DFT results

Formula	Symmetry	System	Theory	Remark	Result
BaNi3Ga2	P-1	(100) surface, 8.2 Å film	DFT-PBEsol	-	density of states N(E) averaged over approximately EF ± 0.2 eV 0.693 states/eV per atom
monoclinic In2Nb5	C2/m	-	DFT-PBEsol	without LO-TO splitting	top zone-centre optical mode 229 cm-1
PbSe	P63/mmc	(11-20) surface, 4.2 Å film	sX-LDA	doubtful: it includes the strain energy of another functional's geometry	surface energy σ 0.3 J m-2
cubic CoLiCs2C6N6	Fm-3m	neutral nitrogen-on-carbon antisite defect, 32-atom supercell	HISS	-	theoretical largest gap near EF 3.990 eV; theoretical energy of the lowest unoccupied state relative to the highest occupied state 3.990 eV; net μ_spin per cell 1 Bohr magnetons; highest spin magnetic moment among all atomic sites 0.772 Bohr magnetons
cubic RhFe2Ti	F-43m	(1 1 0) facet, d_slab = 8.3 Å	WC	doubtful: it includes the strain energy of another functional's geometry	surface energy σ 2.4 J m-2
hexagonal PdZrSi	P-62m	-	r²SCAN+SOC	doubtful: it includes the strain energy of another functional's geometry	E_f -1.0 eV atom⁻¹
K3Na2I5	Immm	-	hybrid DFT (HSE06)	-	a-axis length 4.806 Å; unit-cell edge length b 6.969 Å; length of lattice vector c 24.49 Å; calculated density 3.230 g/cm³; average nearest-neighbor distance ⟨dNN⟩ 3.348 Å; smallest interatomic separation 3.224 Å
hexagonal AuK5P2	P6_3/mmc	cesium at the potassium position (next to 7 K and 4 P), 1/30 substitution	DFT (LDA)	doubtful: it includes the strain energy of another functional's geometry	substitutional energy 0.0 eV
hexagonal SnIrNp	P-62m	antimony at the tin position, 1/9 substitution	DFT-PBEsol	-	density of states N(E) averaged over approximately EF ± 0.4 eV 2.114 states/eV per atom; spin polarization around the Fermi energy 84.26 %; net μ_spin per cell 30.72 Bohr magnetons; highest spin magnetic moment among all atomic sites 3.304 Bohr magnetons
Mg2Sn2P3As	C2	In substituting for Mg, 1 in 12	DFT-PBEsol	doubtful	substitutional energy 1.2 eV
orthorhombic AlMn5	Cmmm	-	DFT (r2SCAN)	doubtful	net magnetic moment μ 0.4 Bohr magnetons per atom
trigonal CuLaMgP2	P3m1	-	DFT (r2SCAN)	-	a-axis length 4.144 Å; length of lattice vector c 6.915 Å